DFT results

crystal, symmetry, system, measured, method, result
tetragonal TlInTe2, I4/mcm, -, -, DFT (r2SCAN), heat of formation -0.49 eV/atom
N2S3O, Cc, -, -, hybrid DFT (HSE06), calculated direct gap E_g^dir 3.08 eV
AgGa2AsSe2, I-4m2, -, -, DFT (r2SCAN), heat of formation -0.49 eV/atom
KInBr4, Pnna, -, -, "a calculation of effective masses (r2SCAN on HSE06's structure, without spin-orbit coupling)", energy separation between the highest and second-highest valence bands at the VBM k-point 0.09 eV
V(PO4)F, C2/c, -, -, DFT (r2SCAN), heat of formation -2.60 eV/atom
akimotoite (magnesium metasilicate), -, -, "MgSiO3 (enstatite, Pbca): thermal conductivity = 4.34 W/(m K) (293 K)", Boltzmann equation in r2SCAN, "coherence fraction κ_C/(κ_P + κ_C) at 300 K from r2SCAN BTE calculations 1.86 %; r2SCAN Boltzmann-transport lattice thermal conductivity anisotropy (highest/lowest direction) at 300 K 1.40; lattice thermal conductivity along the least conductive direction at 300 K (BTE, r2SCAN) 20.13 W/m·K; mean relative phonon linewidth at 300 K (BTE, r2SCAN) 0.87 %; mean phonon thermal conductivity at 300 K calculated with the r2SCAN functional 25.44 W/m·K"
InTe, I4/mcm, (110) surface, -, DFT (PBEsol), surface energy 0.22 J/m^2
BeAl2SiN4, I-42m, -, -, DFT (r2SCAN), V/N 9.4 Å^3/atom